Simulation summary

1. KZnWNbO₆ in F4̄3m: DFT (PBE) energy of formation -1.99 eV/atom